First-principles data

According to r²SCAN+rVV10, Tl2US2Br4 in C2/m has a nearest-neighbour bond length d(U–S) of 2.36 angstrom, a nearest-neighbour bond length d(U–Br) of 2.74 angstrom and a nearest-neighbour bond length d(Tl–S) of 3.13 angstrom.